## ilmenite LiNbO3, +1.5% uniaxial deformation along [1-100]
HSE06 results
average transverse strain: -0.423 %